Simulation summary

Task: estimate the DFT-HSE06 result for rhombohedral K4MnBr6 (space group R-3c, rhombohedral).
Answer: lattice parameter a 12.78 Å and unit-cell parameter c 15.74 Å
When it is measured, a = 12.68, c = 15.53 Å (K4CdCl6 type, X-ray powder diffraction).

Task: estimate the PET-OMat-S (machine-learned potential) result for a neutral vacant Mo site (site 3 of 3) in monoclinic TaW3Mo3N7 (space group Cm, monoclinic) (42-atom cell, chemical potentials of the pure elements).
Answer: ΔEf -1.14 eV

Task: estimate the N12 result for substitutional Rh on the Ge site (site 1 of 2) in trigonal Pt2Ge (space group P31m, trigonal) (site fraction 1/9).
Answer: DOS within ~0.4 eV of EF 0.525 states/eV per atom

Task: estimate the DFT-r2SCAN result for the (10-10) surface plane of hexagonal Mg2Si (space group P-62m, hexagonal) (12.2 Å thick).
Answer: theoretical band gap Eg 0.00 eV
Measurements on bulk Mg2Si (cubic, Fm-3m) find a band gap of 0.77 eV.

Q: What does r2SCAN+rVV10 give for the (001) surface plane of wolframite-type MgMoO4 (space group P2/c, monoclinic) (9.8 Å thick)?
A: The CBM depth below vacuum is 4.88 eV.

Task: estimate the DFT (LDA) result for the (010) surface plane of monoclinic Ga3Al2NP4 (space group Cm, monoclinic) (7.5 Å thick) (remark: doubtful: it includes the strain energy of another functional's geometry).
Answer: surface energy per unit area 0.96 J m⁻²

Task: estimate the MN15 result for substitutional Au on the Cu site in monoclinic GeCu2O4 (space group C2/c, monoclinic) (site fraction 1/8) (remark: doubtful: a hybrid seldom loses a moment, so this one has probably kept a false state from its start).
Answer: theoretical maximum gap around the Fermi energy 2.949 eV, theoretical energy of the lowest unoccupied state relative to the highest occupied state 2.949 eV, total magnetization of the cell 0.001 Bohr magnetons and maximum local spin moment 0.707 Bohr magnetons

Q: What does DFT-r2SCAN give for substitutional C on the S site (site 1 of 3) in α′-Ga2S3 (space group Cc, monoclinic) (site fraction 1/24) (remark: doubtful: the moment doesn't fit the electron count, so bands are partly filled on this k-mesh)?
A: The total magnetization of the cell is 1.72 Bohr magnetons and the maximum local spin moment is 0.584 Bohr magnetons.